DFT results

Formula, Space group, Method, Remark, ΔEf [eV per atom], experiment
Sr₂ZrSnO₆, "I4/m, tetragonal", DFT-PBEsol, doubtful: it includes the strain energy of another functional's geometry, -2.9, -
NbVN₂, "P3m1, trigonal", DFT-PBEsol, -, -0.9, -
HfZrTi2Se8, Pmm2, MACE-MPA-0 (machine-learned potential), -, -1.0, -
ordered Pt₂Ge₀.₇₅Si₀.₂₅, "P6̄m2, hexagonal", DFT-r2SCAN, -, -0.3, -
Re₂Si, "I4/mmm, tetragonal", SCAN, doubtful: it includes the strain energy of another functional's geometry, -0.2, -
WMo₅Cr₂N₈, "Cm, monoclinic", DFT-PBEsol, -, -0.6, -
MgAuZn₂, "Fm3̄m, cubic", PET-OMat-S (machine-learned potential), -, -0.2, -
ordered Sn₀.₅Ge₀.₅Se, "Pmn2₁, orthorhombic", r2SCAN+rVV10, doubtful: it includes the strain energy of another functional's geometry, -0.3, -
KLaRu₂O₆, "Amm2, orthorhombic", MACE-MPA-0 (machine-learned potential), -, -1.8, -
Hg₄SSeTe₂, "Pm, monoclinic", PBE+D3(BJ), -, -0.1, -
WAsBr, "P6̄m2, hexagonal", vdW-DF, doubtful: it includes the strain energy of another functional's geometry, 0.2, -
Au₂CoGaF₇, "Imma, orthorhombic", PBE+U, -, -1.8, -
Ru₂FePb, "Fm3̄m, cubic", PET-OMat-S (machine-learned potential), -, 0.4, -
CdGa₂SnO₆, "P3̄m1, trigonal", rev-vdW-DF2, -, -1.7, -
Zr₄CrGa₃, "I4/mcm, tetragonal", DFT-PBE, -, -0.4, -
TaMoS₃Te, "P3m1, trigonal", DFT (LDA), doubtful: it includes the strain energy of another functional's geometry, -0.9, -
InGa3Se4, P3m1, PBE+D3(BJ), -, -0.5, -
TaSi₃C₄, "Cm, monoclinic", PET-OMAD-S (machine-learned potential), -, 0.3, -
Mg₄SSe₂Te, "Cm, monoclinic", DFT-r2SCAN, -, -1.4, -
Ti₂VCN₂, "P3̄m1, trigonal", SevenNet-0 (machine-learned potential), -, -1.2, -
KBr, "Pm3̄m, cubic", DFT-r2SCAN, -, -2.0, "KBr (NaCl type, Fm-3m): formation enthalpy = -93.7 kcal/mol (298 K)"
Ge₂BiGaS₅, "P3m1, trigonal", revTPSS, doubtful: it includes the strain energy of another functional's geometry, -0.3, -
LaYAl₂O₆, "Imm2, orthorhombic", DFT-PBEsol, -, -3.4, -
PdTe, R-3m, DFT (LDA), doubtful: it includes the strain energy of another functional's geometry, -0.2, PdTe (P63/mmc): formation enthalpy = -9 kcal/mol (298 K)